First-principles data

1. hafnium zirconium oxide (HfZrO4) (Pmmn), uniaxial [010] strain of +3%, laterally clamped: GW (G0W0@PBE) calculated lowest direct bandgap 5.607 eV
2. yttrium aluminum oxide (YAlO3) (R32), uniaxial [0001] strain of -3%, laterally clamped: HSE06@PBE calculated band gap 5.95 eV